Computed values

crystal, symmetry, system, functional, remark, result, experiment
rock-salt hafnium carbide(001), Fm3̄m, 11.5 Å slab, rev-vdW-DF2, doubtful: it includes the strain energy of another functional's geometry, surface energy per unit area 2.1 J/m2, "HfC (phase not stated): mean surface energy = 2.13 J/m² (1723 K, multiphase equilibrium)"
Zn₄Cd₂S₃Te₃, Cm, -, DFT (r2SCAN), -, a-axis length 13.85 Å; lattice parameter b 4.183 Å; c-axis lattice parameter 11.81 Å; volumetric mass density 5.189 g/cm3; mean NN distance 2.462 Å; lattice parameter β (conventional cell) 115.5 °, -
TiHfSr₂O₆, I4/m, "N_{O} (6-fold site), 8.33% N-doped", SCAN, -, net magnetic moment of the simulation cell (spin only) 1 μ_B; max. atomic spin moment ms 0.542 μ_B, -
AlTaO4, C2/m, "(110) surface, 10.9 Å film", LAK, doubtful: it includes the strain energy of another functional's geometry, surface energy per unit area 1.1 J/m2, -